At the r2SCAN+D3(BJ) level, germanium incorporated on the vanadium sublattice in scheelite-type lutetium vanadate (1 of 4 replaced) shows a total spin magnetic moment of the cell of 1 Bohr magnetons and a largest on-site spin moment of 0.126 Bohr magnetons. At the hybrid DFT (HSE06) level, a neutral arsenic-site vacancy (site 8 of 8) in ordered Ga0.875Al0.125As (Cm) (48-atom host supercell) (remark: doubtful) shows a total spin magnetic moment of the cell of 0.500 Bohr magnetons and a largest on-site spin moment of 0.072 Bohr magnetons. At the r2SCAN+D3(BJ) level, a neutral nitrogen-site vacancy (site 6 of 8) in Sc2In3Ga3N8 (Cm) (32-atom host supercell) (remark: doubtful) shows a total spin magnetic moment of the cell of 0.125 Bohr magnetons and a largest on-site spin moment of 0.010 Bohr magnetons. According to hybrid DFT (HSE06), sodium incorporated on the indium sublattice in roquesite (copper indium disulfide) (1 of 10 replaced) (remark: doubtful) has a total spin magnetic moment of the cell of 0.248 Bohr magnetons and a largest on-site spin moment of 0.016 Bohr magnetons. At the DFT (LDA) level, tantalum incorporated on the magnesium sublattice in B8 magnesium telluride (1 of 36 replaced) (remark: doubtful: the moment doesn't fit the electron count, so bands are partly filled on this k-mesh) shows a total spin magnetic moment of the cell of 2.5 Bohr magnetons and a largest on-site spin moment of 1.699 Bohr magnetons. According to DFT (PBEsol), arsenic incorporated on the selenium sublattice in Ba2RuO2Se2 (C2/m) (x_As = 12.5%) has a total spin magnetic moment of the cell of 7 Bohr magnetons and a largest on-site spin moment of 1.106 Bohr magnetons. According to DFT (r2SCAN), zinc incorporated on the chromium sublattice in Na3CrH6 (R-3) (1 of 7 replaced) has a total spin magnetic moment of the cell of 19 Bohr magnetons and a largest on-site spin moment of 2.287 Bohr magnetons. According to DFT (LDA), Ni substituting for Fe in Sc2FePt (Fm-3m) (1 in 8) (remark: doubtful) has a total spin magnetic moment of the cell of 0.001 Bohr magnetons and a largest on-site spin moment of 0.000 Bohr magnetons. According to HLE16, a neutral germanium-site vacancy (site 2 of 3) in Sn3Si4Ge7 (R3) (28-atom host supercell) (remark: doubtful: the moment doesn't fit the electron count, so bands are partly filled on this k-mesh) has a total spin magnetic moment of the cell of 0.897 Bohr magnetons and a largest on-site spin moment of 0.330 Bohr magnetons. At the OFR2 level, a neutral magnesium interstitial in Mg2OS (Pmmn) (32-atom host supercell) (remark: doubtful: the moment doesn't fit the electron count, so bands are partly filled on this k-mesh) shows a total spin magnetic moment of the cell of 0.741 Bohr magnetons and a largest on-site spin moment of 0.112 Bohr magnetons. According to HLE17, a neutral F interstitial in Ca2CrPO7 (Cm) (33-atom cell) has a total spin magnetic moment of the cell of 2 Bohr magnetons and a largest on-site spin moment of 1.054 Bohr magnetons. According to MN15-L, hafnium incorporated on the niobium sublattice (3-fold site) in hexagonal perovskite Ba5Nb4O15 (1 of 4 replaced) has a total spin magnetic moment of the cell of 1 Bohr magnetons and a largest on-site spin moment of 0.336 Bohr magnetons. At the MS0 level, a neutral calcium interstitial in CaMn2NAs (Cmcm) (30-atom host supercell) shows a total spin magnetic moment of the cell of 0.001 Bohr magnetons and a largest on-site spin moment of 3.701 Bohr magnetons. At the DFT (PBEsol) level, Nb substituting for Ga in chalcopyrite CuGaSe2 (I-42d) (1 in 10) shows a total spin magnetic moment of the cell of 1.926 Bohr magnetons and a largest on-site spin moment of 1.121 Bohr magnetons. According to r2SCAN+rVV10, cobalt incorporated on the iron sublattice in TaRuFeAl (F-43m) (1 of 8 replaced) has a total spin magnetic moment of the cell of 1 Bohr magnetons and a largest on-site spin moment of 1.103 Bohr magnetons. At the DFT (PBEsol) level, a neutral fluorine-site vacancy in YSeF (yttrium selenide fluoride) (P4/nmm) (24-atom host supercell) (remark: doubtful: the moment doesn't fit the electron count, so bands are partly filled on this k-mesh) shows a total spin magnetic moment of the cell of 0.778 Bohr magnetons and a largest on-site spin moment of 0.046 Bohr magnetons. According to DFT (LDA), bismuth incorporated on the tellurium sublattice (10-fold site) in La2STe2 (Cmc21) (1 of 12 replaced) has a total spin magnetic moment of the cell of 1 Bohr magnetons and a largest on-site spin moment of 0.571 Bohr magnetons. According to r2SCAN+rVV10, a neutral Cu interstitial in Ba2SrB2O6 (C2/m) (33-atom cell) has a total spin magnetic moment of the cell of 1 Bohr magnetons and a largest on-site spin moment of 0.046 Bohr magnetons. At the DFT (r2SCAN) level, a neutral yttrium antisite on the iodine site (site 3 of 5) in Y6CoI10 (P-1) (34-atom host supercell) (remark: doubtful) shows a total spin magnetic moment of the cell of 0.000 Bohr magnetons and a largest on-site spin moment of 0.355 Bohr magnetons. At the DFT (r2SCAN) level, Bi substituting for Hg in K2HgGeI6 (R3) (1 in 4) shows a total spin magnetic moment of the cell of 1 Bohr magnetons and a largest on-site spin moment of 0.401 Bohr magnetons. At the SOGGA11-X level, a neutral iron-site vacancy in Ba3HfFe2O9 (P-3m1) (30-atom host supercell) shows a total spin magnetic moment of the cell of 10 Bohr magnetons and a largest on-site spin moment of 3.549 Bohr magnetons. At the hybrid DFT (HSE06) level, magnesium incorporated on the vanadium sublattice in karelianite (divanadium trioxide) (x_Mg = 25%) shows a total spin magnetic moment of the cell of 5 Bohr magnetons and a largest on-site spin moment of 1.687 Bohr magnetons. According to DFT (r2SCAN), nickel incorporated on the copper sublattice in CsCu3O2 (P-3m1) (1 of 18 replaced) has a total spin magnetic moment of the cell of 1 Bohr magnetons and a largest on-site spin moment of 0.775 Bohr magnetons. According to HSE12, tantalum incorporated on the molybdenum sublattice in SnMoO4 (I41md) (1 of 4 replaced) (remark: not the ground state) has a total spin magnetic moment of the cell of 7 Bohr magnetons and a largest on-site spin moment of 1.845 Bohr magnetons.